Computed values

Compound	Functional	Remark	Result
a-Sn₀.₆₂Ga₀.₂₆W₀.₁₂O₁.₉₉	r2SCAN+rVV10	a learned potential made the glass	harmonic lattice specific heat C_V at 500 K 0.452 J g⁻¹ K⁻¹; harmonic lattice specific heat C_V at 600 K 0.469 J g⁻¹ K⁻¹
a-Si₀.₆₇N₀.₃₃ (2.723 g/cm3)	r2SCAN+rVV10	a learned potential made the glass; this method failed its lab check; its conductivities tend to be low	Allen–Feldman thermal conductivity κ_AF at T = 100 K 0.444 W/(m K); Allen–Feldman thermal conductivity κ_AF at T = 150 K 0.644 W/(m K); Allen–Feldman thermal conductivity κ_AF at T = 200 K 0.774 W/(m K); Allen–Feldman thermal conductivity κ_AF at T = 250 K 0.858 W/(m K); Allen–Feldman thermal conductivity κ_AF at T = 400 K 0.981 W/(m K); Allen–Feldman thermal conductivity κ_AF at T = 500 K 1.02 W/(m K)
amorphous Si69Ca31 oxide	r²SCAN	a learned potential made the glass	static relative permittivity ε_r 6.023
a-Zr₀.₅₈Hf₀.₂₃Sr₀.₁₉O₁.₈₁	r2SCAN with HSE06's shift	a learned potential made the glass	calculated Tauc band gap 5.193 eV; refractive index (633 nm) 2.084